Relaxed structures from a DFT study of these cases:
- a C dangling bond (backed by three Si) with added NH2 near the interface of Al2O3 on 4H-SiC(0001)
- a C dangling bond (backed by three Si) near the interface of Al2O3 on 4H-SiC(0001)

They can include metastable forms and reference structures, such as a clean host or a free molecule. Learned potentials proposed many of the starting structures, and made any amorphous part.

A periodic cell (Al50C75H5NO81Si75, charge +2), relaxed in r2SCAN:
287
Lattice="11.0974 0 0 -0.4268 11.0892 0 0.2194 0.2714 24.2736" pbc="T T T"
C 8.203 0.83 0.104
C 7.339 3.796 0.148
C 0.066 0.102 0.242
C 10.341 3.166 0.163
C 4.321 4.519 0.175
C 6.51 6.713 0.192
C 0.475 8.298 0.2
C 5.616 9.697 0.226
C 5.208 1.589 0.327
C 1.33 5.312 0.328
C 3.488 7.64 0.329
C 8.684 8.93 0.257
C 2.624 10.59 0.342
C 2.247 2.43 0.352
C 9.536 6.026 0.464
Si 8.637 2.565 0.75
Si 6.522 0.32 0.815
Si 0.483 1.895 0.791
Si 5.648 3.335 0.843
Si 4.781 6.261 0.78
Si 6.907 8.454 0.809
Si 7.762 5.489 0.871
Si 1.757 7.103 0.856
Si 0.923 9.972 0.918
Si 9.021 10.721 0.855
Si 3.534 1.167 1.017
Si 2.694 4.127 1.005
Si 9.964 7.778 1.025
Si 3.966 9.315 0.969
Si 10.773 4.748 1.091
C 6.499 0.36 2.735
C 0.516 1.843 2.721
C 8.63 2.576 2.695
C 5.64 3.334 2.746
C 4.766 6.29 2.711
C 6.928 8.484 2.725
C 3.505 1.135 2.849
C 2.649 4.087 2.844
C 7.773 5.525 2.761
C 1.788 7.031 2.766
C 3.922 9.283 2.827
C 0.944 9.985 2.792
C 9.043 10.707 2.75
C 10.767 4.785 2.901
C 9.919 7.763 2.86
Si 1.786 0.62 3.419
Si 9.898 1.35 3.37
Si 6.929 2.085 3.364
Si 3.954 2.855 3.448
Si 9.031 4.28 3.422
Si 6.056 5.056 3.387
Si 3.08 5.819 3.424
Si 8.191 7.254 3.409
Si 5.214 8.008 3.383
Si 2.223 8.754 3.432
Si 10.33 9.498 3.435
Si 7.34 10.211 3.384
Si 4.381 10.983 3.443
Si 0.951 3.543 3.457
Si 0.104 6.529 3.468
C 1.785 0.609 5.305
C 9.898 1.351 5.276
C 6.912 2.086 5.27
C 3.933 2.836 5.322
C 0.944 3.548 5.329
C 9.035 4.295 5.306
C 6.051 5.052 5.282
C 3.071 5.795 5.312
C 0.091 6.52 5.336
C 8.186 7.257 5.296
C 5.203 8 5.284
C 2.214 8.738 5.316
C 10.326 9.49 5.312
C 7.336 10.212 5.281
C 4.356 10.967 5.318
Si 6.489 0.361 5.922
Si 3.493 1.104 5.936
Si 0.503 1.829 5.941
Si 8.608 2.573 5.923
Si 5.643 3.326 5.926
Si 2.647 4.064 5.947
Si 10.748 4.788 5.942
Si 7.757 5.536 5.927
Si 4.776 6.282 5.934
Si 9.893 7.758 5.932
Si 6.905 8.491 5.925
Si 3.925 9.234 5.938
Si 0.933 9.973 5.942
Si 9.037 10.717 5.921
Si 1.792 7.016 5.96
C 6.478 0.349 7.8
C 3.49 1.092 7.812
C 0.507 1.819 7.818
C 8.602 2.565 7.807
C 5.639 3.318 7.808
C 2.643 4.05 7.826
C 10.746 4.779 7.82
C 7.762 5.532 7.804
C 4.774 6.271 7.817
C 1.788 6.997 7.836
C 9.892 7.751 7.803
C 6.9 8.484 7.806
C 3.92 9.225 7.827
C 0.936 9.953 7.819
C 9.037 10.708 7.803
Si 8.169 0.839 8.444
Si 5.201 1.589 8.432
Si 10.309 3.047 8.439
Si 9.464 6.032 8.449
Si 8.602 8.98 8.443
Si 2.214 2.324 8.454
Si 7.336 3.823 8.462
Si 4.351 4.546 8.454
Si 1.352 5.271 8.469
Si 6.48 6.759 8.46
Si 3.491 7.502 8.473
Si 0.496 8.228 8.459
Si 5.627 9.718 8.466
Si 2.632 10.461 8.468
Si -0.349 11.181 8.451
C 8.15 0.823 10.332
C 5.196 1.59 10.297
C 10.297 3.019 10.309
C 4.348 4.53 10.345
C 9.474 6.033 10.315
C 6.482 6.746 10.333
C 0.497 8.202 10.341
C 8.595 8.975 10.313
C 10.753 11.154 10.333
C 2.22 2.318 10.353
C 7.342 3.83 10.371
C 1.345 5.243 10.366
C 3.48 7.491 10.367
C 5.621 9.71 10.36
C 2.627 10.459 10.365
Si 0.502 1.8 10.92
Si 8.587 2.536 10.904
Si 5.641 3.301 10.938
Si 9.023 10.686 10.919
Si 6.441 0.346 10.987
Si 3.506 1.096 10.962
Si 2.643 4.037 10.955
Si 10.708 4.75 10.953
Si 7.799 5.572 11.033
Si 4.787 6.26 10.969
Si 1.768 6.96 10.971
Si 9.876 7.748 10.966
Si 6.899 8.46 11.003
Si 3.921 9.216 10.977
Si 0.929 9.906 10.983
H 0.534 1.765 12.393
O 10.567 4.638 12.527
H 4.767 6.231 12.456
O 6.236 0.461 12.626
O 3.636 1.18 12.633
O 8.468 2.458 12.561
O 5.618 3.204 12.604
O 2.78 4.022 12.629
O 1.799 6.901 12.619
O 9.737 7.899 12.611
O 6.92 8.321 12.596
O 3.875 9.345 12.603
O 0.885 9.674 12.619
O 9.071 10.735 12.551
O 7.971 5.731 12.652
Al 8.093 7.406 13.55
Al 4.284 10.883 13.495
Al 4.034 2.892 13.553
Al 6.898 2.281 13.72
Al 9.364 4.014 13.659
Al 1.908 8.417 13.732
Al 10.13 9.405 13.704
Al 9.568 0.998 13.803
Al 2.53 5.345 13.977
O 10.34 2.562 14.174
O 10.467 11.065 14.442
O 7.957 0.988 14.622
O 5.098 1.868 14.627
O 7.719 3.708 14.569
O 8.663 8.891 14.625
O 2.663 10.058 14.592
O 3.923 4.328 14.732
O 2.811 7.008 14.728
O 0.385 8.668 14.78
Al 1.073 10.984 14.919
O 2.023 1.592 14.958
O 1.242 4.469 14.977
O 9.739 5.19 14.992
Al 0.706 2.72 15.126
O 5.12 10.442 15.143
O 7.601 6.775 15.208
Al 7.941 5.086 15.671
Al 6.658 11.156 15.798
Al 0.083 5.414 15.97
Al 3.762 9.557 16.032
Al 8.072 8.348 16.196
Al 4.678 1.305 16.255
Al 4.412 4.311 16.421
Al 2.792 7.098 16.489
O 0.922 6.801 16.625
Al 0.314 8.51 16.608
O 0.519 10.547 16.649
O 10.943 2.282 16.695
O 6.192 4.321 16.765
O 4.472 7.977 16.753
O 2.227 8.797 16.803
O 6.346 1.333 16.905
O 7.367 9.991 16.902
O 3.423 11.031 17.04
O 3.969 2.695 17.142
O 3.239 5.461 17.216
O 9.613 8.229 17.209
O 8.906 5.018 17.255
Al 0.206 0.814 17.596
O 0.328 4.613 17.61
O 7.203 7.432 17.625
Al 6.82 2.895 17.684
Al 10.016 3.502 17.77
Al 1.886 10.275 17.889
O 8.493 2.582 18.114
Al 5.564 7.774 18.115
Al 8.62 6.504 18.177
Al 1.87 5.096 18.351
O 1.803 0.91 18.46
Al 3.174 2.029 18.589
O 9.593 11.179 18.581
O 0.488 8.979 18.678
Al 7.117 10.26 18.691
O 5.527 9.435 18.87
Al 9.841 8.932 19.057
O 2.31 3.497 19.204
O 10.568 2.649 19.325
O 6.052 3.361 19.326
O 2.766 9.641 19.264
Al 9.133 1.432 19.446
O 5.171 6.484 19.416
O 4.493 1.108 19.508
O 7.806 5.519 19.495
O 9.761 7.032 19.465
O 7.33 0.75 19.577
O 1.838 6.387 19.55
O 8.127 9.171 19.616
Al 4.255 10.403 19.617
Al 6.204 5.053 19.827
Al 1.563 8.303 19.998
Al 0.921 2.988 20.212
Al 5.893 1.942 20.425
Al 8.99 6.013 20.677
Al 4.315 6.952 20.934
O 3.004 8.025 21.047
O 10.111 9.598 20.965
O 9.657 1.043 21.206
O 1.486 1.551 21.152
O 0.611 4.435 21.166
Al 1.667 5.964 21.364
Al 8.43 9.088 21.423
O 4.453 10.293 21.393
Al -0.202 11.276 21.392
O 0.577 7.434 21.503
O 1.302 9.875 21.463
O 4.468 2.585 21.595
O 3.504 5.469 21.554
O 9.089 4.513 21.717
O 6.331 5.057 21.714
O 8.178 7.246 21.662
O 7.172 2.219 21.781
O 5.629 7.821 21.791
O 7.197 10.255 22.006
Al 3.028 1.554 22.115
Al 2.925 9.539 22.084
Al 8.275 0.841 22.349
Al 7.567 3.853 22.428
Al 6.734 6.703 22.531
Al 0.048 8.924 22.488
Al 5.608 9.528 22.545
Al 4.052 4.125 22.589
Al 10.72 4.468 22.684
H 9.404 6.783 22.789
O 9.286 8.986 23.132
O -0.193 11.105 23.125
O 2.829 11.143 23.129
O 2.695 2.926 23.189
O 1.372 5.336 23.202
H 10.97 6.793 23.182
N 10.115 6.26 23.301
O 3.754 8.528 23.288
H 5.389 1.829 23.507

A periodic cell (Al50C75H5NO81Si75), relaxed in r2SCAN:
287
Lattice="11.0974 0 0 -0.4268 11.0892 0 0.2194 0.2714 24.2736" pbc="T T T"
C 8.194 0.853 0.119
C 10.345 3.166 0.218
C 7.352 3.826 0.169
C 4.323 4.527 0.173
C 6.508 6.745 0.189
C 5.601 9.713 0.227
C 0.068 0.209 0.302
C 5.208 1.61 0.337
C 1.312 5.32 0.322
C 3.482 7.639 0.348
C 0.486 8.323 0.274
C 8.702 9.006 0.265
C 2.244 2.429 0.382
C 2.635 10.595 0.35
C 9.537 6.121 0.468
Si 6.509 0.342 0.819
Si 8.63 2.584 0.773
Si 5.647 3.36 0.846
Si 4.773 6.282 0.778
Si 6.914 8.499 0.79
Si 0.489 1.932 0.903
Si 7.773 5.541 0.864
Si 1.738 7.112 0.861
Si 0.908 10.021 0.892
Si 9.026 10.773 0.876
Si 3.527 1.18 1.018
Si 2.667 4.149 0.981
Si 3.952 9.322 0.976
Si 10.744 4.818 1.051
Si 9.96 7.837 1.064
C 6.498 0.386 2.741
C 8.63 2.608 2.713
C 4.771 6.316 2.712
C 6.937 8.52 2.718
C 0.524 1.906 2.794
C 5.642 3.364 2.75
C 2.649 4.124 2.835
C 7.777 5.564 2.76
C 1.787 7.055 2.773
C 3.922 9.309 2.833
C 0.942 10.035 2.791
C 9.05 10.757 2.773
C 3.507 1.165 2.856
C 10.756 4.834 2.879
C 9.914 7.822 2.894
Si 1.789 0.659 3.435
Si 9.899 1.394 3.397
Si 6.925 2.116 3.367
Si 3.946 2.891 3.44
Si 9.031 4.322 3.418
Si 6.059 5.088 3.382
Si 3.08 5.85 3.419
Si 8.191 7.296 3.414
Si 5.216 8.041 3.375
Si 2.213 8.789 3.424
Si 10.334 9.551 3.449
Si 7.345 10.248 3.386
Si 4.376 11.011 3.442
Si 0.947 3.606 3.467
Si 0.097 6.573 3.467
C 1.791 0.642 5.32
C 9.9 1.386 5.297
C 6.914 2.116 5.275
C 3.933 2.869 5.322
C 0.945 3.595 5.34
C 9.039 4.329 5.308
C 6.055 5.083 5.283
C 3.076 5.828 5.312
C 0.092 6.555 5.341
C 8.188 7.29 5.304
C 5.208 8.031 5.282
C 2.214 8.771 5.318
C 10.332 9.529 5.328
C 7.341 10.243 5.287
C 4.358 10.997 5.322
Si 6.493 0.39 5.918
Si 3.5 1.135 5.936
Si 0.51 1.866 5.942
Si 8.611 2.607 5.924
Si 5.645 3.356 5.919
Si 2.652 4.099 5.945
Si 10.751 4.825 5.946
Si 7.761 5.567 5.925
Si 4.782 6.313 5.929
Si 9.898 7.792 5.934
Si 6.909 8.522 5.924
Si 3.929 9.263 5.933
Si 0.941 10.004 5.948
Si 9.043 10.749 5.928
Si 1.797 7.048 5.957
C 6.483 0.381 7.798
C 3.495 1.121 7.816
C 0.511 1.85 7.823
C 8.606 2.598 7.81
C 5.641 3.35 7.806
C 2.647 4.082 7.828
C 10.748 4.812 7.825
C 7.766 5.562 7.806
C 4.776 6.303 7.818
C 1.793 7.03 7.842
C 9.895 7.78 7.809
C 6.903 8.514 7.807
C 3.924 9.256 7.829
C 0.94 9.982 7.828
C 9.042 10.736 7.811
Si 8.179 0.867 8.433
Si 5.208 1.617 8.421
Si 2.221 2.352 8.446
Si 10.317 3.076 8.434
Si 4.358 4.576 8.446
Si 9.469 6.057 8.447
Si 8.608 9.005 8.44
Si 0.086 0.117 8.451
Si 7.343 3.85 8.451
Si 1.358 5.3 8.465
Si 6.487 6.786 8.452
Si 3.499 7.533 8.474
Si 0.501 8.255 8.461
Si 5.636 9.747 8.457
Si 2.638 10.486 8.466
C 8.163 0.85 10.322
C 5.202 1.618 10.291
C 2.224 2.346 10.348
C 10.305 3.047 10.309
C 4.354 4.56 10.343
C 9.477 6.054 10.319
C 6.486 6.771 10.33
C 8.598 8.996 10.315
C 10.758 11.178 10.343
C 7.348 3.852 10.364
C 1.35 5.272 10.37
C 3.487 7.53 10.38
C 0.496 8.228 10.351
C 5.635 9.745 10.355
C 2.627 10.484 10.373
Si 3.506 1.124 10.94
Si 0.506 1.827 10.911
Si 8.594 2.564 10.883
Si 5.645 3.332 10.919
Si 2.646 4.066 10.938
Si 9.025 10.707 10.906
Si 6.456 0.384 10.957
Si 10.71 4.78 10.952
Si 7.795 5.594 11.017
Si 4.789 6.293 10.961
Si 1.77 6.994 10.964
Si 9.87 7.771 10.959
Si 6.896 8.487 10.992
Si 3.935 9.266 10.978
Si 0.927 9.93 10.996
H 0.551 1.79 12.385
O 8.476 2.47 12.546
O 10.572 4.65 12.531
H 4.771 6.251 12.451
O 9.064 10.733 12.546
O 6.29 0.532 12.612
O 3.646 1.21 12.618
O 5.632 3.224 12.592
O 2.787 4.031 12.62
O 7.957 5.729 12.645
O 1.785 6.92 12.616
O 9.715 7.9 12.615
O 6.907 8.33 12.589
O 3.951 9.444 12.598
O 0.871 9.683 12.644
Al 4.061 2.899 13.514
Al 8.061 7.387 13.535
Al 4.343 10.967 13.467
Al 9.362 3.996 13.638
Al 6.915 2.256 13.671
Al 10.076 9.383 13.712
Al 9.566 0.979 13.793
Al 1.836 8.376 13.762
Al 2.525 5.304 13.98
O 10.342 2.538 14.146
O 10.425 11.026 14.471
O 7.962 0.966 14.618
O 5.089 1.823 14.585
O 7.717 3.678 14.558
O 8.603 8.874 14.629
O 2.609 9.956 14.621
O 3.935 4.298 14.721
O 2.776 6.957 14.737
O 0.323 8.614 14.798
Al 1.041 10.91 14.912
O 1.993 1.513 14.968
O 1.245 4.412 14.98
O 9.734 5.145 15
Al 0.697 2.663 15.112
O 7.587 6.732 15.202
O 5.081 10.472 15.157
Al 7.938 5.043 15.676
Al 6.671 11.126 15.79
Al 0.077 5.354 15.971
Al 3.732 9.508 16.027
Al 4.698 1.215 16.212
Al 8.035 8.292 16.196
Al 4.433 4.25 16.403
Al 2.778 7.039 16.494
O 0.906 6.743 16.627
Al 0.275 8.447 16.636
O 0.495 10.475 16.648
O 10.898 2.226 16.657
O 4.468 7.921 16.736
O 6.207 4.273 16.755
O 6.356 1.296 16.892
O 2.227 8.731 16.852
O 7.304 9.928 16.9
O 3.998 2.625 17.088
O 3.406 10.979 17.057
O 3.247 5.393 17.192
O 9.569 8.169 17.193
O 8.9 4.976 17.269
Al 0.175 0.766 17.565
O 0.329 4.533 17.601
O 7.175 7.361 17.637
Al 6.817 2.85 17.698
Al 10.005 3.434 17.767
Al 1.845 10.226 17.897
O 8.488 2.528 18.135
Al 5.539 7.718 18.123
Al 8.628 6.477 18.192
Al 1.894 4.968 18.316
O 1.781 0.893 18.393
Al 3.215 1.933 18.525
O 9.566 11.073 18.519
O 0.459 8.877 18.636
Al 7.027 10.219 18.686
O 5.438 9.387 18.86
O 2.354 3.393 19.139
Al 9.799 8.987 19.061
O 10.598 2.509 19.272
O 6.055 3.351 19.33
Al 9.137 1.323 19.448
O 5.165 6.44 19.44
O 2.631 9.688 19.363
O 4.518 1.075 19.486
O 1.86 6.252 19.514
O 9.756 7.04 19.456
O 7.3 0.717 19.559
O 7.862 5.479 19.554
O 8.053 9.155 19.6
Al 4.184 10.367 19.641
Al 6.243 5.037 19.862
Al 1.505 8.107 19.933
Al 0.997 2.752 20.118
Al 5.901 1.929 20.438
Al 9.036 6.066 20.721
O 10.098 9.535 20.858
Al 4.281 6.93 20.958
O 2.951 7.994 21.01
O 1.588 1.354 21.053
O 0.724 4.171 21.14
O 9.643 0.929 21.188
Al 1.661 5.788 21.329
O 0.566 7.258 21.384
Al 8.422 9.161 21.409
O 4.39 10.243 21.392
O 4.48 2.548 21.61
O 3.493 5.421 21.573
Al -0.177 11.097 21.574
O 6.401 5.064 21.729
O 8.158 7.314 21.659
O 7.234 2.259 21.759
O 9.239 4.605 21.849
O 5.599 7.806 21.778
O 1.133 9.753 21.835
O 7.131 10.272 21.99
Al 3.012 1.52 22.143
Al 2.85 9.495 22.121
Al 8.286 0.832 22.377
Al 7.639 3.88 22.468
Al 6.724 6.728 22.537
Al 4.054 4.075 22.62
Al -0.004 8.497 22.634
Al 5.555 9.521 22.558
Al 10.887 4.109 22.666
H 9.241 6.845 22.784
H 10.811 6.226 22.939
O 1.222 5.314 23.149
O 9.351 9.314 23.096
O 2.888 11.141 23.131
O 0.277 0.711 23.168
O 2.654 2.92 23.178
N 10.076 6.782 23.341
O 3.741 8.489 23.273
H 5.392 1.844 23.518

A periodic cell (Al50C75H5NO81Si75), relaxed in r2SCAN:
287
Lattice="11.0974 0 0 -0.4268 11.0892 0 0.2194 0.2714 24.2736" pbc="T T T"
C 8.195 0.834 0.108
C 10.338 3.168 0.165
C 7.329 3.797 0.154
C 4.309 4.511 0.178
C 6.498 6.713 0.197
C 0.468 8.3 0.204
C 5.609 9.694 0.236
C 0.061 0.101 0.256
C 5.196 1.582 0.333
C 3.481 7.629 0.343
C 8.675 8.938 0.274
C 2.24 2.419 0.372
C 1.331 5.318 0.35
C 2.617 10.577 0.358
C 9.522 6.024 0.477
Si 8.63 2.573 0.749
Si 6.507 0.322 0.818
Si 0.471 1.898 0.787
Si 5.629 3.334 0.84
Si 4.762 6.258 0.778
Si 6.897 8.459 0.815
Si 7.751 5.495 0.873
Si 1.737 7.097 0.851
Si 0.906 9.973 0.924
Si 9.008 10.724 0.851
Si 3.515 1.163 1.02
Si 2.661 4.133 1.001
Si 9.943 7.78 1.023
Si 3.95 9.305 0.969
Si 10.763 4.766 1.088
C 6.492 0.357 2.739
C 0.508 1.84 2.723
C 8.622 2.575 2.698
C 5.631 3.33 2.748
C 4.758 6.284 2.714
C 6.92 8.481 2.731
C 2.644 4.081 2.848
C 7.764 5.523 2.765
C 1.78 7.031 2.768
C 3.916 9.28 2.832
C 0.937 9.981 2.801
C 9.035 10.706 2.752
C 3.498 1.129 2.855
C 10.762 4.782 2.903
C 9.911 7.76 2.864
Si 1.776 0.617 3.418
Si 9.889 1.349 3.369
Si 6.919 2.085 3.362
Si 3.941 2.854 3.445
Si 9.024 4.281 3.419
Si 6.045 5.053 3.385
Si 3.068 5.815 3.418
Si 8.182 7.253 3.41
Si 5.202 8.006 3.38
Si 2.213 8.75 3.432
Si 10.32 9.497 3.434
Si 7.331 10.211 3.385
Si 4.369 10.98 3.442
Si 0.942 3.542 3.454
Si 0.096 6.529 3.466
C 1.778 0.605 5.307
C 9.891 1.347 5.279
C 6.905 2.081 5.273
C 3.927 2.832 5.325
C 0.936 3.544 5.33
C 9.028 4.291 5.308
C 6.044 5.047 5.285
C 3.064 5.791 5.311
C 0.084 6.517 5.339
C 8.179 7.253 5.301
C 5.196 7.995 5.285
C 2.207 8.735 5.321
C 10.318 9.486 5.315
C 7.329 10.208 5.284
C 4.348 10.962 5.322
Si 6.482 0.356 5.92
Si 3.489 1.1 5.934
Si 0.498 1.824 5.937
Si 8.602 2.568 5.92
Si 5.637 3.32 5.922
Si 2.642 4.058 5.941
Si 10.743 4.783 5.938
Si 7.751 5.53 5.925
Si 4.771 6.277 5.93
Si 9.888 7.753 5.931
Si 6.899 8.486 5.923
Si 3.919 9.229 5.936
Si 0.928 9.967 5.939
Si 9.031 10.712 5.92
Si 1.787 7.011 5.956
C 6.469 0.345 7.803
C 3.482 1.089 7.814
C 0.498 1.816 7.819
C 8.594 2.562 7.809
C 5.631 3.315 7.809
C 2.635 4.047 7.825
C 10.738 4.776 7.82
C 7.755 5.528 7.806
C 4.766 6.268 7.818
C 1.781 6.994 7.837
C 9.884 7.748 7.806
C 6.891 8.481 7.809
C 3.911 9.222 7.829
C 0.928 9.95 7.821
C 9.028 10.704 7.806
Si 8.163 0.833 8.439
Si 5.195 1.584 8.427
Si 2.208 2.318 8.447
Si 10.304 3.041 8.433
Si 4.346 4.54 8.446
Si 9.46 6.025 8.444
Si 8.597 8.973 8.439
Si 10.742 11.174 8.444
Si 7.332 3.817 8.455
Si 1.347 5.266 8.462
Si 6.477 6.752 8.456
Si 3.486 7.495 8.467
Si 0.491 8.221 8.454
Si 5.621 9.712 8.463
Si 2.627 10.455 8.461
C 8.139 0.818 10.333
C 5.187 1.588 10.298
C 10.287 3.017 10.308
C 4.341 4.527 10.343
C 9.469 6.028 10.316
C 6.477 6.741 10.337
C 0.49 8.199 10.343
C 8.587 8.97 10.314
C 10.742 11.151 10.332
C 2.21 2.316 10.354
C 7.335 3.825 10.372
C 1.339 5.24 10.365
C 3.472 7.487 10.367
C 5.611 9.705 10.368
C 2.619 10.457 10.365
Si 0.489 1.798 10.91
Si 8.576 2.534 10.894
Si 5.631 3.301 10.926
Si 2.634 4.037 10.944
Si 10.7 4.751 10.944
Si 9.01 10.684 10.909
Si 6.427 0.345 10.98
Si 3.494 1.097 10.953
Si 7.791 5.57 11.024
Si 4.777 6.26 10.958
Si 1.759 6.959 10.962
Si 9.865 7.748 10.955
Si 6.887 8.459 10.997
Si 3.905 9.214 10.968
Si 0.916 9.909 10.97
H 0.518 1.761 12.386
H 4.753 6.226 12.448
O 10.574 4.633 12.524
O 9.063 10.733 12.547
O 6.222 0.459 12.627
O 3.626 1.182 12.632
O 8.462 2.451 12.559
O 5.612 3.205 12.6
O 2.773 4.024 12.625
O 1.796 6.897 12.619
O 9.733 7.899 12.61
O 6.917 8.315 12.595
O 3.845 9.334 12.605
O 0.874 9.683 12.614
O 7.978 5.717 12.652
Al 4.03 2.9 13.541
Al 8.094 7.402 13.539
Al 4.266 10.881 13.486
Al 9.351 4.027 13.64
Al 6.888 2.281 13.709
Al 1.917 8.433 13.711
Al 10.119 9.415 13.687
Al 9.553 1.009 13.785
Al 2.518 5.357 13.959
O 10.321 2.571 14.177
O 10.445 11.074 14.443
O 7.944 0.991 14.619
O 5.084 1.878 14.629
O 7.708 3.711 14.566
O 8.663 8.888 14.624
O 2.658 10.068 14.592
O 3.912 4.336 14.729
O 2.808 7.017 14.727
O 0.389 8.7 14.774
Al 1.051 10.972 14.914
O 2 1.583 14.963
O 1.235 4.471 14.973
O 9.732 5.196 14.985
Al 0.692 2.721 15.119
O 5.111 10.444 15.141
O 7.594 6.777 15.203
Al 7.94 5.089 15.663
Al 6.646 11.161 15.796
Al 0.076 5.415 15.965
Al 3.751 9.563 16.032
Al 8.067 8.35 16.193
Al 4.663 1.311 16.252
Al 4.395 4.313 16.419
Al 2.777 7.102 16.487
O 0.904 6.812 16.607
Al 0.3 8.52 16.602
O 10.935 2.292 16.696
O 0.502 10.547 16.652
O 6.174 4.321 16.766
O 4.461 7.982 16.759
O 2.215 8.802 16.8
O 6.333 1.339 16.903
O 7.358 9.994 16.897
O 3.408 11.037 17.034
O 3.951 2.698 17.143
O 8.899 5.025 17.248
O 3.221 5.464 17.216
O 9.605 8.231 17.209
Al 0.192 0.82 17.595
O 0.321 4.624 17.611
O 7.193 7.434 17.622
Al 6.803 2.9 17.692
Al 10.009 3.509 17.774
Al 1.874 10.274 17.893
O 8.48 2.599 18.118
Al 5.555 7.779 18.122
Al 8.606 6.504 18.181
Al 1.861 5.1 18.368
O 1.792 0.91 18.457
Al 3.164 2.027 18.594
O 9.568 11.2 18.57
O 0.481 8.984 18.683
Al 7.121 10.265 18.693
O 5.526 9.443 18.867
Al 9.839 8.913 19.078
O 2.297 3.493 19.204
O 10.559 2.656 19.324
O 6.037 3.368 19.33
O 2.767 9.641 19.257
O 5.167 6.489 19.418
O 4.489 1.107 19.501
Al 9.119 1.443 19.453
O 7.803 5.516 19.493
O 9.753 7.025 19.463
O 7.324 0.757 19.568
O 1.829 6.391 19.559
O 8.122 9.168 19.617
Al 4.252 10.402 19.628
Al 6.2 5.059 19.844
Al 1.547 8.322 20.027
Al 0.909 2.992 20.223
Al 5.871 1.955 20.44
Al 8.985 6.009 20.688
Al 4.31 6.953 20.945
O 10.102 9.606 20.955
O 1.474 1.55 21.149
O 3.001 8.028 21.052
O 9.644 1.047 21.21
O 0.596 4.445 21.154
Al 1.656 5.974 21.39
Al 8.424 9.094 21.439
O 1.302 9.869 21.445
O 4.447 10.293 21.397
Al -0.216 11.278 21.399
O 3.507 5.463 21.543
O 0.561 7.45 21.497
O 4.45 2.583 21.589
O 9.087 4.511 21.718
O 6.343 5.066 21.712
O 8.169 7.251 21.654
O 7.163 2.225 21.777
O 5.63 7.821 21.787
O 7.179 10.261 22
Al 3.013 1.547 22.131
Al 2.916 9.542 22.105
Al 8.262 0.843 22.365
Al 7.567 3.858 22.443
Al 6.733 6.708 22.543
Al 0.038 8.942 22.518
Al 4.013 4.123 22.61
Al 5.593 9.523 22.566
Al 10.737 4.479 22.701
H 9.413 6.792 22.797
O 9.276 8.994 23.126
O -0.178 11.074 23.124
O 2.813 11.138 23.128
O 2.683 2.914 23.189
O 1.383 5.333 23.181
H 10.971 6.787 23.205
N 10.112 6.256 23.305
O 3.762 8.533 23.29
H 5.375 1.822 23.514
